Calculated properties

We ran ωB97M-V//ωB97X-D3(BJ) on the gas-phase abstraction Rh(EtCp)(CO)2 + O → Rh(cyclo[C(CH2CH2)CHCHCHCH])(CO)2 + OH (remark: this method missed its lab check on transition metals' reaction enthalpies) and found that its ΔH<sub>rxn</sub> at 298 K is -6.6 kJ mol⁻¹, its reaction Gibbs energy Δ<sub>r</sub>G at 100 °C and 1 bar is -18.8 kJ mol⁻¹, its reaction Gibbs energy Δ<sub>r</sub>G at 200 °C and 1 bar is -22.5 kJ mol⁻¹, its reaction Gibbs energy Δ<sub>r</sub>G at 300 °C and 1 bar is -26.4 kJ mol⁻¹ and its reaction Gibbs energy Δ<sub>r</sub>G at 400 °C and 1 bar is -30.4 kJ mol⁻¹. We ran ωB97M-V//ωB97X-D3(BJ) on the gas-phase protolysis TiBr3F + HF → TiBr2F2 + HBr (remark: this method missed its lab check on transition metals' reaction enthalpies) and found that its ΔH<sub>rxn</sub> at 298 K is -30.7 kJ mol⁻¹, its reaction Gibbs energy Δ<sub>r</sub>G at 100 °C and 1 bar is -34.4 kJ mol⁻¹, its reaction Gibbs energy Δ<sub>r</sub>G at 200 °C and 1 bar is -35.7 kJ mol⁻¹, its reaction Gibbs energy Δ<sub>r</sub>G at 300 °C and 1 bar is -37.0 kJ mol⁻¹ and its reaction Gibbs energy Δ<sub>r</sub>G at 400 °C and 1 bar is -38.4 kJ mol⁻¹. We ran r²SCAN-D4//ωB97X-D3(BJ) on the gas-phase reaction of Pt(acac)2 with SiH<sub>2</sub>Cl<sub>2</sub> to form Pt(SiHCl<sub>2</sub>)(acac) and acetylacetone (Hacac) (Hacac: acetylacetone (enol), acac: acetylacetonate) (remark: not checked against measurements; an atom bridges the metal and another atom in the product) and found that its ΔH<sub>rxn</sub> at 298 K is 47.6 kJ mol⁻¹. When the gas-phase protolysis IrCl3 + N2H4 → Ir(NH2NH)Cl2 + HCl is calculated with r²SCAN-D4//ωB97X-D3(BJ) (remark: the same calculation in ωB97M-V missed its lab check on transition metals' reaction enthalpies; strong spin-orbit coupling is left out), the ΔH<sub>rxn</sub> at 298 K is -58.2 kJ mol⁻¹. When the gas-phase protolysis SnCl2 + HI → SnClI + HCl is calculated with CCSD(T)//ωB97X-D3(BJ), the ΔH<sub>rxn</sub> at 298 K is -15.5 kJ mol⁻¹. We ran CCSD(T)//ωB97X-D3(BJ) on the gas-phase formation of MoHF<sub>4</sub> and SiF(CH<sub>3</sub>)<sub>3</sub> from MoF<sub>5</sub> and SiH(CH<sub>3</sub>)<sub>3</sub> via ligand exchange (remark: not checked against measurements) and found that its ΔH<sub>rxn</sub> at 298 K is -72.0 kJ mol⁻¹. When the insertion reaction Nb(CH<sub>3</sub>)<sub>3</sub>Cl<sub>2</sub> + SiF<sub>2</sub> → Nb(SiClF<sub>2</sub>)(CH<sub>3</sub>)<sub>3</sub>Cl in the gas phase is calculated with r²SCAN-D4//ωB97X-D3(BJ) (remark: the same calculation in ωB97M-V missed its lab check on transition metals' reaction enthalpies), the ΔH<sub>rxn</sub> at 298 K is -106.4 kJ mol⁻¹. When the gas-phase formation of TaH<sub>3</sub>Br<sub>2</sub> and AlH<sub>2</sub>Br from TaH<sub>2</sub>Br<sub>3</sub> and AlH<sub>3</sub> via ligand exchange is calculated with ωB97M-V//ωB97X-D3(BJ) (remark: not checked against measurements), the ΔH<sub>rxn</sub> at 298 K is -14.7 kJ mol⁻¹, the reaction Gibbs energy Δ<sub>r</sub>G at 100 °C and 1 bar is -25.3 kJ mol⁻¹, the reaction Gibbs energy Δ<sub>r</sub>G at 200 °C and 1 bar is -28.8 kJ mol⁻¹, the reaction Gibbs energy Δ<sub>r</sub>G at 300 °C and 1 bar is -32.4 kJ mol⁻¹ and the reaction Gibbs energy Δ<sub>r</sub>G at 400 °C and 1 bar is -36.0 kJ mol⁻¹.